ωB97M-V//ωB97X-D3(BJ) run on anion dissociation (AsH(SiH₃)⁻ → As(SiH₃) + H⁻, gas phase) (remark: not checked against measurements) finished: dissociation energy at 0 K = 3.88 eV
ωB97M-V//ωB97X-D3(BJ) run on the gas-phase dissociation NbI⁺ → Nb + I⁺ (remark: not checked against measurements; includes a large, rough spin-orbit shift) finished: dissociation energy at 0 K = 6.35 eV